Calculations on tetragonal Mg2RuO4 (P4122) with r²SCAN yield a mean on site force constant (Mg) of 186 N/m, a mean on site force constant (Ru) of 510 N/m and a mean on site force constant (O) of 219 N/m.

With r²SCAN, we obtain for monoclinic K3LiIrO4 (C2/c) a mean on site force constant (K) of 44 N/m, a mean on site force constant (Li) of 102 N/m, a mean on site force constant (Ir) of 525 N/m and a mean on site force constant (O) of 181 N/m.

Calculations on monoclinic C6H8MnO4 (C2/c) with r2SCAN+rVV10 yield a mean on site force constant (Mn) of 144 N/m, a mean on site force constant (H) of 225 N/m, a mean on site force constant (C) of 817 N/m and a mean on site force constant (O) of 406 N/m.

With r²SCAN, we obtain for rhombohedral Gd6BiO12 (R-3) a mean on site force constant (Gd) of 189 N/m, a mean on site force constant (Bi) of 442 N/m and a mean on site force constant (O) of 143 N/m.

Calculations on orthorhombic perovskite YScO3 with r²SCAN yield a mean on site force constant (Y) of 217 N/m, a mean on site force constant (Sc) of 279 N/m and a mean on site force constant (O) of 176 N/m.

Calculations on orthorhombic Ni3Cr2O8 (C2221) with r2SCAN+U yield a mean on site force constant (Ni) of 191 N/m, a mean on site force constant (Cr) of 648 N/m and a mean on site force constant (O) of 224 N/m.

Calculations on trigonal W3MoSe4S4 (P3m1) with r2SCAN+rVV10 yield a mean on site force constant (W) of 408 N/m, a mean on site force constant (Mo) of 382 N/m, a mean on site force constant (Se) of 208 N/m and a mean on site force constant (S) of 216 N/m.

Calculations on AgMnSnS4 (Imma) with r²SCAN yield a mean on site force constant (Ag) of 59 N/m, a mean on site force constant (Mn) of 127 N/m, a mean on site force constant (Sn) of 164 N/m and a mean on site force constant (S) of 123 N/m.

With r²SCAN, we obtain for orthorhombic TlCoUS3 (Cmcm) a mean on site force constant (Tl) of 16 N/m, a mean on site force constant (Co) of 108 N/m, a mean on site force constant (U) of 189 N/m and a mean on site force constant (S) of 105 N/m.

With r²SCAN, we obtain for tetragonal HfAu2 (I4/mmm) a mean on site force constant (Hf) of 144 N/m and a mean on site force constant (Au) of 117 N/m.

With r²SCAN, we obtain for rhombohedral Cs3(B12H12)I (R-3m) a mean on site force constant (Cs) of 22 N/m, a mean on site force constant (B) of 438 N/m, a mean on site force constant (H) of 148 N/m and a mean on site force constant (I) of 38 N/m.

Calculations on tetragonal MnPt4 (I4/m) with r²SCAN yield a mean on site force constant (Mn) of 110 N/m and a mean on site force constant (Pt) of 162 N/m.

Calculations on tetragonal Nb4CoNi (I422) with r²SCAN yield a mean on site force constant (Nb) of 151 N/m, a mean on site force constant (Co) of 155 N/m and a mean on site force constant (Ni) of 182 N/m.

With r²SCAN, we obtain for cubic Ca4P6N12S (I-43m) a mean on site force constant (Ca) of 126 N/m, a mean on site force constant (P) of 781 N/m, a mean on site force constant (N) of 452 N/m and a mean on site force constant (S) of 98 N/m.

Calculations on orthorhombic LiMnVO4 (Cmcm) with r2SCAN+U yield a mean on site force constant (Li) of 61 N/m, a mean on site force constant (Mn) of 129 N/m, a mean on site force constant (V) of 783 N/m and a mean on site force constant (O) of 228 N/m.

Calculations on rhombohedral Rb3Sc2Cl9 (R-3c) with r2SCAN+rVV10 yield a mean on site force constant (Rb) of 19 N/m, a mean on site force constant (Sc) of 188 N/m and a mean on site force constant (Cl) of 68 N/m.

Calculations on ZnBeSe2 (Pmn21) with r²SCAN yield a mean on site force constant (Zn) of 114 N/m, a mean on site force constant (Be) of 105 N/m and a mean on site force constant (Se) of 153 N/m.

With r2SCAN+U, we obtain for Ca5Pb9MnSi9O33 (P-6) a mean on site force constant (Ca) of 119 N/m, a mean on site force constant (Pb) of 143 N/m, a mean on site force constant (Mn) of 118 N/m, a mean on site force constant (Si) of 721 N/m and a mean on site force constant (O) of 270 N/m.

Calculations on monoclinic SnMoO2 (P2/c) with r2SCAN+U+rVV10 yield a mean on site force constant (Sn) of 79 N/m, a mean on site force constant (Mo) of 339 N/m and a mean on site force constant (O) of 175 N/m.

With r²SCAN, we obtain for NH4LiBeF4 (Pna21) a mean on site force constant (Li) of 94 N/m, a mean on site force constant (Be) of 307 N/m, a mean on site force constant (N) of 1055 N/m, a mean on site force constant (H) of 267 N/m and a mean on site force constant (F) of 134 N/m.

With r2SCAN+U, we obtain for trigonal MgCoTeO6 (P-31c) a mean on site force constant (Mg) of 109 N/m, a mean on site force constant (Co) of 522 N/m, a mean on site force constant (Te) of 687 N/m and a mean on site force constant (O) of 253 N/m.

With r2SCAN+U, we obtain for V3O5F (Pmn21) a mean on site force constant (V) of 329 N/m, a mean on site force constant (O) of 205 N/m and a mean on site force constant (F) of 115 N/m.

With r²SCAN, we obtain for hexagonal YbCdSn (P-62m) a mean on site force constant (Yb) of 60 N/m, a mean on site force constant (Cd) of 58 N/m and a mean on site force constant (Sn) of 96 N/m.

Calculations on monoclinic Fe3B7O14 (Cc) with r2SCAN+U yield a mean on site force constant (Fe) of 191 N/m, a mean on site force constant (B) of 551 N/m and a mean on site force constant (O) of 412 N/m.

Calculations on orthorhombic FeOF (Pmn21) with r2SCAN+U yield a mean on site force constant (Fe) of 276 N/m, a mean on site force constant (O) of 241 N/m and a mean on site force constant (F) of 94 N/m.

Calculations on monoclinic Na5ReO6 (C2/m) with r²SCAN yield a mean on site force constant (Na) of 74 N/m, a mean on site force constant (Re) of 733 N/m and a mean on site force constant (O) of 209 N/m.

Calculations on tetragonal MgInGaTe4 (I-4) with r2SCAN+rVV10 yield a mean on site force constant (Mg) of 77 N/m, a mean on site force constant (In) of 116 N/m, a mean on site force constant (Ga) of 126 N/m and a mean on site force constant (Te) of 100 N/m.

Calculations on penroseite (NiSe2) with r²SCAN yield a mean on site force constant (Ni) of 93 N/m and a mean on site force constant (Se) of 138 N/m.

Calculations on cubic ScHf6N8 (Fm-3m) with r²SCAN yield a mean on site force constant (Sc) of 313 N/m, a mean on site force constant (Hf) of 258 N/m and a mean on site force constant (N) of 215 N/m.

With r2SCAN+rVV10, we obtain for FrK2Au3Bi2 (R-3m) a mean on site force constant (Fr) of 26 N/m, a mean on site force constant (K) of 25 N/m, a mean on site force constant (Au) of 63 N/m and a mean on site force constant (Bi) of 107 N/m.

Calculations on iridarsenite (IrAs2) with r²SCAN yield a mean on site force constant (Ir) of 318 N/m and a mean on site force constant (As) of 233 N/m.

Calculations on trigonal SrZrTeO6 (P312) with r²SCAN yield a mean on site force constant (Sr) of 92 N/m, a mean on site force constant (Zr) of 371 N/m, a mean on site force constant (Te) of 745 N/m and a mean on site force constant (O) of 220 N/m.